Simulation summary

SrPd₂Sb (Pnma) by OFR2 → density of states within about 0.4 eV of the Fermi level 0.328 states/eV per atom
Pd₄CuAgSn₈ (C2/m) by TM → density of states within about 0.4 eV of the Fermi level 0.376 states/eV per atom
MnAuAg (I4mm), (1 0 0) face, 5.0 Å film by GGA-PBEsol → density of states within about 0.2 eV of the Fermi level 0.601 states/eV per atom, spin polarisation near the Fermi level -28.83 %, largest spin moment on one atom 4.185 μB
CuAsSe (Pnma), (1 0 0) face, 5.8 Å film by r²SCAN → work function 4.52 eV